Simulation summary

Crystal & Space group & Functional & Remark & Magnetization M [μB/atom] \\
\hline
Ir(OH)$_3$ & P2$_1$2$_1$2$_1$ & r²SCAN & - & 0.00 \\
Mn$_6$P$_2$Te$_3$ & Cmme & r²SCAN+rVV10 & - & 0.00 \\
Ga(C2N3)(CN2) & Pnma & r²SCAN+rVV10 & - & 0.00 \\
Ni2NbO5 & P2 & r²SCAN+U & the magnetic order is undecided & 0.00 \\